First-principles data

Formula; Symmetry; System; Method; Result
Zn2GaPN4; I-4; +3% biaxial (001) strain at constant perpendicular cell length; PET-MAD-S 1.6 (machine-learned potential); "ΔE vs. the undeformed cell 23.11 meV/atom; ⟨σ_∥⟩ (tension positive) 10.93 GPa"
MgCdZn2O4; Cmmm; +1.5% shear, axes [010] and [001]; N12; "ΔE vs. the undeformed cell 0.292 meV/atom; shear stress 0.648 GPa"
Al3AsSb2; P3m1; -2.4% biaxial (0001) strain at constant perpendicular cell length; DFT-LDA; "ΔE vs. the undeformed cell 14.93 meV/atom; ⟨σ_∥⟩ (tension positive) -3.975 GPa"
wurtzite GaN; P63mc; +2.25% shear strain between [11-20] and [1-100]; DFT-LDA; "ΔE vs. the undeformed cell 1.990 meV/atom; shear stress 2.569 GPa"
Hg4ZnSe2Te3; Imm2; +4.5% shear, axes [001] and [010]; HSEsol; "ΔE vs. the undeformed cell 4.667 meV/atom; shear stress 1.106 GPa"
digallium triselenide; I4_1md; +2.4% biaxial (001) strain at constant perpendicular cell length; PBEsol+D3(BJ); "ΔE vs. the undeformed cell 7.132 meV/atom; ⟨σ_∥⟩ (tension positive) 1.809 GPa"
InTe; R-3m; -0.8% biaxial strain in the (0001) plane; PET-OMAD-S+D3(BJ) (machine-learned potential); "ΔE vs. the undeformed cell 0.857 meV/atom; ⟨σ_∥⟩ (tension positive) -0.522 GPa"
InGaS2; R3m; biaxially strained by -2% in the (0001) plane; r2SCAN+D4; "ΔE vs. the undeformed cell 7.850 meV/atom; ⟨σ_∥⟩ (tension positive) -2.667 GPa"